First-principles data

r2SCAN-D4//PBE0-D3(BJ) gives the gas-phase reaction GaMe2Cl → GaMeCl + Me (remark: not checked against measurements) a bond dissociation enthalpy (BDE) at 298 K of 288.8 kJ mol⁻¹. RPBE at r2SCAN's lattice predicts that a complex of a native O interstitial and a C atom occupying an Al lattice site (O_i–C_Al) in alpha-Al2O3 (charge -1, C1 symmetry, local vibrational mode: the highest of 3, shared by the defect's O and C) (remark: its lab check passed, but had no case like this) has a harmonic vibrational frequency of 1957 cm^-1.